First-principles data

Q: What does r2SCAN+rVV10//rev-vdW-DF2 give for the surface reaction CH3(ads) + O(ads) → CH2(ads) + OH(ads) on Mo(111) (remark: not checked against measurements)?
A: The ΔE_rxn (species adsorbed separately) is 0.56 eV.

Task: estimate the CCSD(T)//ωB97X-D3(BJ) result for ion-pair production in the gas phase (e + AsH2Cl → AsH2⁺ + Cl⁻ + e) (remark: not checked against measurements).
Answer: thermodynamic threshold (T = 0 K) 8.90 eV